First-principles data

amorphous InGaZnO4, O atom (of a hydroxyl; neighbours Zn at 2.08 Å (which has 4 O), Ga at 2.13 Å (5 O), In at 2.18 Å (5 O); H at 0.974 Å; 0.97 Å from the defect) at interstitial H (charge +1; as a hydroxyl; nearest metals Zn at 2.5 Å, Ga at 2.5 Å, In at 2.6 Å, In at 3.4 Å and In at 3.4 Å), 1 eV broadening, energy scale calibrated to ZnO's measured peak
functional: LAK with a full core hole on r2SCAN geometries
remark: not checked against measurements; a learned potential made the glass
peak cross-section of the O K-edge absorption (1st of 2 peaks): 1.52 Mb
peak cross-section of the O K-edge absorption (2nd of 2 peaks): 0.93 Mb